Crystal	Symmetry	Case	Method	Remark	Result
In1 N1	-	Sn_In, charge +1, no free-carrier scattering, 1e20 defects/cm³	PBEsol (partly with r²SCAN force constants) + T-matrix and Boltzmann transport	the same calculation in r2SCAN missed its lab check on dopants that give free carriers; the defect's scattering is probably a little low; the host's gap nearly or wholly closes in this functional	lattice thermal conductivity at 300 K (perpendicular to c) 91.8 W/(m K); lattice thermal conductivity at 300 K (along c) 98.6 W/(m K)
Al1 N1	-	Li_i, charge +1, no free-carrier scattering, 1e20 defects/cm³, averaged over directions	PBEsol (partly with r²SCAN force constants) + T-matrix and Boltzmann transport	the same calculation in r2SCAN missed its lab check on dopants that give free carriers; the defect's scattering is probably a little low	lattice thermal conductivity at 300 K (with only the defect's force-constant change, as if it had no mass) 227 W/(m K)
In1 P1	-	Mo_In, charge +1, 2 unpaired electrons, no free-carrier scattering, 1e20 defects/cm³	r²SCAN + T-matrix and Boltzmann transport	this method missed its lab check on dopants that give free carriers; the defect's scattering is probably a little low; leaves out scattering by the defect's spin or reorientation	lattice thermal conductivity at 300 K (free paths limited by boundaries to 20 nm) 4.11 W/(m K); lattice thermal conductivity at 300 K (free paths limited by boundaries to 100 nm) 9.74 W/(m K); lattice thermal conductivity at 300 K (free paths limited by boundaries to 1000 nm) 21.5 W/(m K)
Al1 As1	-	B_Al, neutral	HSE06 (partly with r²SCAN force constants) + T-matrix and Boltzmann transport	the same calculation in r2SCAN missed its lab check	lattice thermal conductivity at 300 K (1e17 defects/cm³) 100 W/(m K); lattice thermal conductivity at 300 K (1e18 defects/cm³) 98.7 W/(m K); lattice thermal conductivity at 300 K (1e19 defects/cm³) 88.7 W/(m K); lattice thermal conductivity at 300 K (1e20 defects/cm³) 55.9 W/(m K); lattice thermal conductivity at 300 K (1e21 defects/cm³) 24.3 W/(m K)
zinc-blende Ge0.5Si0.5	-	Mg_i, ordered model, charge +2, no free-carrier scattering, 1e20 defects/cm³	HSE06 (partly with r²SCAN force constants) + T-matrix and Boltzmann transport	the same calculation in r2SCAN missed its lab check on dopants that give free carriers; the real, disordered material conducts heat much less well	lattice thermal conductivity at 300 K (with only the defect's force-constant change, as if it had no mass) 95.7 W/(m K)
4H-SiC	-	F_C, 4H polytype, hexagonal (h) C site, charge +1, F relaxed off the site, no free-carrier scattering, averaged over directions	HSE06 (partly with r²SCAN force constants) + T-matrix and Boltzmann transport	the same calculation in r2SCAN missed its lab check on dopants that give free carriers; the defect's scattering is probably a little low; rough, as it's largely extrapolated to long waves; from a small supercell, whose images affect the defect strongly	lattice thermal conductivity at 300 K (1e21 defects/cm³) 65.1 W/(m K)
m-HfO2	-	W_Hf, charge +2, no free-carrier scattering, 1e20 defects/cm³, averaged over directions	r²SCAN + T-matrix and Boltzmann transport	this method missed its lab check on dopants that give free carriers; the change in the bonds probably reaches beyond the atoms calculated; the host's anharmonic force constants fit less well than usual	lattice thermal conductivity at 300 K (with only the defect's mass change) 13.0 W/(m K)
O1 Zn1	-	V_Zn, charge -2, no free-carrier scattering, averaged over directions	r²SCAN + T-matrix and Boltzmann transport	this method missed its lab check on dopants that give free carriers; the defect's scattering is probably a little low; a lower structure may have been missed; this charge state may not be the stable one; rough, as an atom is too loosely held to be harmonic	lattice thermal conductivity at 300 K (1e17 defects/cm³) 48.0 W/(m K); lattice thermal conductivity at 300 K (1e18 defects/cm³) 47.1 W/(m K); lattice thermal conductivity at 300 K (1e19 defects/cm³) 41.0 W/(m K); lattice thermal conductivity at 300 K (1e20 defects/cm³) 22.6 W/(m K); lattice thermal conductivity at 300 K (1e21 defects/cm³) 7.14 W/(m K)
diamond (C)	-	O_C, charge -1, 1 unpaired electron, no free-carrier scattering, 1e20 defects/cm³	HSE06 (partly with r²SCAN force constants) + T-matrix and Boltzmann transport	the same calculation in r2SCAN missed its lab check on dopants that give free carriers; leaves out scattering by the defect's spin or reorientation; rough, as its spin state depends on the k-points	lattice thermal conductivity at 300 K (with only the defect's mass change) 2240 W/(m K); lattice thermal conductivity at 300 K (with only the defect's force-constant change) 812 W/(m K)
diamond cubic Si	Fd-3m	interstitial Au, charge +1, no free-carrier scattering	HSE06 (partly with r²SCAN force constants) + T-matrix and Boltzmann transport	the same calculation in r2SCAN missed its lab check on dopants that give free carriers; rough, as it's largely extrapolated to long waves; from a small supercell, whose images affect the defect strongly; rough, as an atom is too loosely held to be harmonic	lattice thermal conductivity at 300 K (1e21 defects/cm³) 11.7 W/(m K)
beta-Si3N4	-	P_Si, charge -1, P relaxed off the site, like an interstitial beside a vacancy, no free-carrier scattering, 1e20 defects/cm³, averaged over directions	HSE06 (partly with r²SCAN force constants) + T-matrix and Boltzmann transport	the same calculation in r2SCAN missed its lab check on dopants that give free carriers; the defect's scattering is probably a little low; this method makes the pure crystal's conductivity far too high	lattice thermal conductivity at 300 K (with only the defect's force-constant change) 114 W/(m K)
Ga1 N1	-	Hf_Ga, charge +1, no free-carrier scattering, 1e20 defects/cm³, averaged over directions	PBEsol (partly with r²SCAN force constants) + T-matrix and Boltzmann transport	the same calculation in r2SCAN missed its lab check on dopants that give free carriers; from a small supercell, whose images affect the defect strongly	lattice thermal conductivity at 300 K (with only the defect's mass change) 112 W/(m K)
cubic BN	-	Si_N, charge -1, no free-carrier scattering, 1e20 defects/cm³	r²SCAN + T-matrix and Boltzmann transport	this method missed its lab check on dopants that give free carriers; the defect's scattering is probably a little low	lattice thermal conductivity at 300 K (free paths limited by boundaries to 20 nm) 55.3 W/(m K); lattice thermal conductivity at 300 K (free paths limited by boundaries to 100 nm) 139 W/(m K); lattice thermal conductivity at 300 K (free paths limited by boundaries to 1000 nm) 289 W/(m K)
bixbyite In2O3	-	C_In, C2-symmetric In site, charge +1, C relaxed off the site, like an interstitial beside a vacancy, no free-carrier scattering, 1e20 defects/cm³	HSE06 (partly with r²SCAN force constants) + T-matrix and Boltzmann transport	the same calculation in r2SCAN missed its lab check on dopants that give free carriers; rough, as an atom is too loosely held to be harmonic	lattice thermal conductivity at 300 K (with only the defect's mass change) 12.2 W/(m K)
Mg1 O1	-	As_O, charge +1, 2 unpaired electrons, no free-carrier scattering, 1e20 defects/cm³	r²SCAN + T-matrix and Boltzmann transport	this method missed its lab check on dopants that give free carriers; the defect's scattering is probably a little low; leaves out scattering by the defect's spin or reorientation	lattice thermal conductivity at 300 K (with only the defect's force-constant change) 34.1 W/(m K)
Al1 Sb1	-	P_Al, neutral, 1e20 defects/cm³	PBEsol (partly with r²SCAN force constants) + T-matrix and Boltzmann transport	the same calculation in r2SCAN missed its lab check; from a small supercell, whose images affect the defect strongly	lattice thermal conductivity at 300 K (with only the defect's mass change) 40.6 W/(m K); lattice thermal conductivity at 300 K (with only the defect's force-constant change) 15.1 W/(m K)
ZnInGaO4	R3m	Co on Ga's site, ordered model, neutral, 2 unpaired electrons, 1e20 defects/cm³	PBEsol (partly with r²SCAN force constants) + T-matrix and Boltzmann transport	the same calculation in r2SCAN missed its lab check; leaves out scattering by the defect's spin or reorientation; the real, disordered material conducts heat much less well	lattice thermal conductivity at 300 K (perpendicular to c) 25.0 W/(m K); lattice thermal conductivity at 300 K (along c) 18.4 W/(m K)
zinc-blende GaP	F-43m	Na on Ga's site, charge -2, no free-carrier scattering, 1e20 defects/cm³	r²SCAN + T-matrix and Boltzmann transport	this method missed its lab check on dopants that give free carriers; the defect's scattering is probably a little low	lattice thermal conductivity at 300 K (free paths limited by boundaries to 20 nm) 5.86 W/(m K); lattice thermal conductivity at 300 K (free paths limited by boundaries to 100 nm) 11.7 W/(m K); lattice thermal conductivity at 300 K (free paths limited by boundaries to 1000 nm) 20.0 W/(m K)
c-BP	-	Si_P, charge -1, no free-carrier scattering, 1e20 defects/cm³	HSE06 (partly with r²SCAN force constants) + T-matrix and Boltzmann transport	the same calculation in r2SCAN missed its lab check on dopants that give free carriers; the change in the bonds probably reaches beyond the atoms calculated	lattice thermal conductivity at 300 K (free paths limited by boundaries to 20 nm) 34.6 W/(m K); lattice thermal conductivity at 300 K (free paths limited by boundaries to 100 nm) 107 W/(m K); lattice thermal conductivity at 300 K (free paths limited by boundaries to 1000 nm) 280 W/(m K)
wurtzite BeO	P63mc	Zn on Be's site, charge -2, no free-carrier scattering, 1e20 defects/cm³, averaged over directions	r²SCAN + T-matrix and Boltzmann transport	this method missed its lab check on dopants that give free carriers; the defect's scattering is probably a little low	lattice thermal conductivity at 300 K (with only the defect's force-constant change) 126 W/(m K)
beta-Ga2O3	-	Si_Ga, tetrahedral Ga site, charge +1, no free-carrier scattering, 1e20 defects/cm³, averaged over directions	HSE06 (partly with r²SCAN force constants) + T-matrix and Boltzmann transport	the same calculation in r2SCAN missed its lab check on dopants that give free carriers	lattice thermal conductivity at 300 K (with only the defect's mass change) 15.8 W/(m K)
rutile SnO2	P42/mnm	interstitial H, charge +1, no free-carrier scattering, averaged over directions	HSE06 (partly with r²SCAN force constants) + T-matrix and Boltzmann transport	the same calculation in r2SCAN missed its lab check on dopants that give free carriers; the defect's scattering is probably a little low	lattice thermal conductivity at 300 K (1e17 defects/cm³) 47.7 W/(m K); lattice thermal conductivity at 300 K (1e18 defects/cm³) 47.7 W/(m K); lattice thermal conductivity at 300 K (1e19 defects/cm³) 47.1 W/(m K); lattice thermal conductivity at 300 K (1e20 defects/cm³) 42.6 W/(m K); lattice thermal conductivity at 300 K (1e21 defects/cm³) 26.5 W/(m K)